Computed values

Q: What does r2SCAN meta-GGA give for VWFe₄ (space group P3̄m1, trigonal)?
A: The local magnetic moment on V is -2.08 μB and the local magnetic moment on W is 0.13 μB.

Task: estimate the r2SCAN meta-GGA result for Ni₄IrPd₃ (space group I4/mmm, tetragonal).
Answer: DOS at the Fermi level (SOC included) 0.94 per eV per atom

Task: estimate the r2SCAN meta-GGA result for TiTa₂Sn (space group Cmcm, orthorhombic).
Answer: mean atomic volume 19.2 Å³ per atom

Q: What does r2SCAN meta-GGA give for BaCaAu2 (space group P4/mmm)?
A: The ρλ product along the least favorable axis is 14.3 ×10⁻¹⁶ Ω m².

Q: What does r2SCAN meta-GGA give for Y₂Ag₂Sn (space group P4/mbm, tetragonal)?
A: The E_f is -0.47 eV per atom.

Task: estimate the r2SCAN meta-GGA result for Fr3PuF7 (space group Cm).
Answer: Pu spin moment magnitude (with SOC) 3.35 μB and net spin moment μ_S from a spin-orbit calculation 3.83 μB per formula unit

Q: What does r2SCAN meta-GGA give for Zr₂VN₂ (space group C2/m, monoclinic)?
A: The real part of the dielectric function at 633 nm is 3.4 and the ε″(633 nm) is 19.

Q: What does r2SCAN meta-GGA give for MgRhPd2B (space group P4/mmm)?
A: The calculated VBM–CBM gap is 0.00 eV.

Q: What does r2SCAN+rVV10 give for Rb₂K₂HgBi₂ (space group R3̄m, rhombohedral)?
A: The mean atomic volume is 47.4 Å³ per atom.

Task: estimate the HSE06 hybrid DFT result for Rb₂YPuO₄ (space group P2/m, monoclinic).
Answer: calculated VBM–CBM gap 2.24 eV

Q: What does r2SCAN+rVV10 shifted to the HSE06 gap give for C18H24FeN14O6 (space group R-3)?
A: The refractive index at 589 nm (E ⊥ c) is 1.75 and the refractive index along the c axis at 589 nm is 1.72.

Task: estimate the r2SCAN+U result for K2U3TaO12 (space group C2/m).
Answer: Ta 5d orbital occupancy per atom 2.2, barycentre of the filled part of the Ta 5d band referenced to the valence band edge E_v -4.43 eV, O 2p orbital occupancy per atom 4.6 and barycentre of the filled part of the O 2p band referenced to the valence band edge E_v -2.94 eV